Simulation summary

At the r2SCAN meta-GGA level, ScCuGe(331) surface in #216 shows a specific surface energy of 1.75 J m-2.

At the r2SCAN+DMFT at 600 K level, MoBO3 in #167 (double counting: following, bands: r2scan, kelvin: 600) shows a magnetic-ion contribution to the states at the poorer edge of the DMFT gap (0 if there is no gap or a wide band sets it) of 86 %.

According to r2SCAN+rVV10, MgNi2Fe2Sn2Se7 in #71 has a density of 5.65 g/cm^3, an E_coh of 3.87 eV/atom and a DOS(E_F) of 0.52 per eV per atom.

At the r2SCAN+DMFT at 600 K with a fixed double counting level, Ni3BeSi4 in #166 (double counting: fixed, bands: r2scan, kelvin: 600) shows a magnetic-ion contribution to the states at the poorer edge of the DMFT gap (0 if there is no gap or a wide band sets it) of 0.00 %.